Simulation summary

Mn5Co2 (C2/c) was studied in WC, where its DOS near E$_F$ (about ±0.4 eV) equals 1.163 states/eV per atom.